{"formula": "hexagonal La2O3", "sg": "P-3m1", "case": "vanadium (V, which isn't a vacancy) on La's site, charge 0, spin 1, about C3v symmetry, nucleus: La with 7 O at 2.34 to 2.73 Å, 3.39 Å from the atom with the most spin, mean of 3 alike", "xc": "r2SCAN on HSE06 geometries", "remark": "hardly checked against measurements for such a metal; the isotropic part lacks core polarization", "A_iso(¹³⁹La) [MHz]": 12.3, "anisotropic ¹³⁹La hyperfine coupling constant b (A∥ = a + 2b) [MHz]": 0.36}